Computed values

optB88-vdW//rev-vdW-DF2 predicts that SiH3CH3(ads) → CH3(ads) + SiH3(ads) on TaSi2(10-12) (Si termination, Br precoverage 7.9 nm⁻²) (simulation cell of 1.53 nm² in the surface plane) (remark: not checked against measurements; the surface itself rearranges; an adsorbed state may be short-lived; the layer has a lower arrangement that the search missed; may include a further rebuilding of the surface) has a reaction energy for separately adsorbed reactants and products of 1.78 eV.